DFT results

Task: estimate the LAK on r2SCAN geometries result for an O atom (bonded to 1 In, 1 Ga and 1 Zn; 2.70 Å from the defect) (the lower in coupling of 2 such) at an O vacancy holding one H (charge -1; as H on metal; the missing O was bonded to 1 In and 2 Ga; nearest metals Ga at 1.6 Å, Ga at 1.8 Å, In at 2.3 Å, Zn at 3.2 Å and Zn at 3.2 Å) in low-density a-InGaZnO4 model with ρ = 4.75 g·cm⁻³ (remark: such values missed their lab check; a learned potential made the glass; metals trap two of the electrons, and in HSE06 such forms are almost never as stable as charge +1).
Answer: ¹⁷O NMR quadrupolar coupling parameter C_Q -3.76 MHz